Computed values

BaSr2Ru3O9 [P4/mmm], (100) plane strained biaxially by -0.8%; GGA-PBEsol; density of states within about 0.4 eV of the Fermi energy: 0.805 states/eV per atom; strain energy Es: 8.175 meV/atom; average of the two in-plane principal stresses (tension taken as positive): 0.667 GPa
TiTa2IrCo8 [Cm], (001) plane strained biaxially by -2%; GGA-PBE; density of states within about 0.4 eV of the Fermi energy: 1.084 states/eV per atom; strain energy Es: 17.91 meV/atom; average of the two in-plane principal stresses (tension taken as positive): -12.06 GPa
RuCu4Al10 [R-3m], (0001) plane strained biaxially by +0.8%; GGA-PBEsol; density of states within about 0.4 eV of the Fermi energy: 0.342 states/eV per atom; strain energy Es: 1.133 meV/atom; average of the two in-plane principal stresses (tension taken as positive): 1.487 GPa
Ta2NbWSe8 [P-1]; GGA-PBEsol; density of states within about 0.4 eV of the Fermi energy: 0.625 states/eV per atom